Computed values

Q: What does GGA-PBEsol give for InGaNAs (space group P3m1, no. 156) (+2.4% strain along [0001], no Poisson relaxation)?
A: The density of states within about 0.2 eV of the Fermi level is 0.121 states/eV per atom, the energy relative to the unstrained cell is 5.668 meV/atom and the uniaxial stress, positive in tension is 4.075 GPa.

Q: What does GGA-PBE give for AgPt (space group P-6m2, no. 187)?
A: The density of states within about 0.2 eV of the Fermi level is 0.416 states/eV per atom and the mean Fermi velocity is 8.219 10⁵ m/s.